Calculated properties

As4 Be1 Mg1 Sn2 (space group I-4); rVV10 (remark: doubtful: the gap is so narrow that the bands may be inverted); harmonic mean of the directional hole effective masses 0.070 m₀
Li2SrS2 (space group P-3m1); DFT-PBEsol; mean long-wavelength refractive index 2.108; refractive index difference ne − no -0.008
Co1 Ge1 V1 (space group F-43m); hybrid DFT (HSE06); calculated VBM–CBM gap 1.64 eV
YTi2N3 (space group P-3m1); MACE-MPA-0 (machine-learned potential); average volume per atom 11.0 Å^3/atom
Ga1 Li1 S1 Se1 (space group I212121), (010)-plane biaxial strain: -3%, cell clamped out of plane; DFT (r2SCAN) (remark: without LO-TO splitting); highest Γ-point phonon frequency 420 cm⁻¹
Cs2 In1 Sb1 (space group Amm2); PBEsol+D3(BJ); formation enthalpy -0.33 eV per atom
C8 Ge1 Si7 (space group P-4m2); DFT-PBEsol; average volume per atom 10.5 Å^3/atom
Al2 N1 P1 (space group P3m1); vdW-DF2; average volume per atom 16.3 Å^3/atom
S5 Se1 Ti3 (space group Cm); hybrid DFT (HSE06) (remark: doubtful); calculated VBM–CBM gap 0.38 eV
Au1 Ga1 Ta2 (space group Cmm2); rSCAN; electronic DOS in a window of about ±0.2 eV centered on the Fermi energy 0.454 states/eV per atom; mean Fermi speed 4.527 10⁵ m/s
O2 Sn1 (space group Pbca), ε_biax = +1.5% in the (001) plane; SevenNet-l3i5 (machine-learned potential); lowest optical-branch frequency at the BZ center (negative for an imaginary mode) 37.47 cm⁻¹
Cd1 Na2 Sn1 Te4 (space group I-4); hybrid DFT (HSE06); unit-cell parameter a 7.180 Å; c 11.99 Å; density ρ 4.230 g/cm³; nearest-neighbor distance averaged over all atoms 2.855 Å; mean Na–neighbor distance (4 nearest neighbors) 3.117 Å